Simulation summary

1. trigonal CoCu$_2$Sn$_2$ [P3m1], at 16 GPa: HSE lowest optical phonon at the zone centre (negative if imaginary) 119.7 cm⁻¹
2. tetragonal GdIr$_2$Ga$_2$ [I4/mmm], -1% uniaxial strain along [001]: PET-OMat-S (machine-learned potential) volume 18.3 Å³ per atom
3. cubic CsInBr$_3$ [Fm$\bar{3}$m]: SCAN+rVV10 energy of formation -1.56 eV per atom
4. trigonal HfNbTiN$_3$ [P312]: r²SCAN volume 11.0 Å³ per atom
5. hexagonal Ti$_3$ZnC$_2$ [P6$_3$/mmc]: GGA-PBEsol volume 12.3 Å³ per atom
6. tetragonal ordered AlP$_{0.2}$As$_{0.8}$ [I$\bar{4}$m2]: rev-vdW-DF2 (remark: without LO-TO splitting) top optical phonon 426 cm⁻¹
7. cubic Zr$_3$In [Pm$\bar{3}$n]: r²SCAN density of states within about 0.2 eV of the Fermi level 1.056 states/eV per atom
8. orthorhombic Mg$_2$CdSe$_2$Te [Cmc2$_1$], -2% uniaxial strain along [100]: GGA-PBEsol lowest optical phonon at the zone centre (negative if imaginary) 36.58 cm⁻¹, mean electronic relative permittivity 5.868, long-wavelength refractive index (mean over directions) 2.422
9. hexagonal RbCuSe [P$\bar{6}$m2], on the lattice of KCuSe: HSE calculated smallest direct gap 1.589 eV
10. orthorhombic SrSnZnSb$_2$ [Cmc2$_1$], on the lattice of BaSnZnSb2: HSE density of states within about 0.2 eV of the Fermi level 0.074 states/eV per atom
11. cubic TaNiCo$_4$ [F$\bar{4}$3m]: r2SCAN+rVV10 volume 11.8 Å³ per atom
12. rhombohedral NiCu [R$\bar{3}$m]: DFT-LDA (remark: doubtful: it includes the strain energy of another functional's geometry) energy of formation 0.03 eV per atom
13. Sr2Sc2Si2PN5 [P1]: MACE-MPA-0+D3(BJ) (machine-learned potential) bulk modulus 92 GPa
14. NbNi2Al [P4/mmm]: SevenNet-0 (machine-learned potential) energy of formation -0.44 eV per atom
15. hexagonal BaGaGe [P$\bar{6}$m2], on the lattice of BaAuGe: GGA-PBEsol resistivity times mean free path, ρλ (in the basal plane) 14.07 10⁻¹⁶ Ω m², resistivity times mean free path, ρλ (along c) 42.10 10⁻¹⁶ Ω m²
16. tetragonal SnGe$_4$C [I$\bar{4}$m2], at 2 GPa: SOGGA volume 19.7 Å³ per atom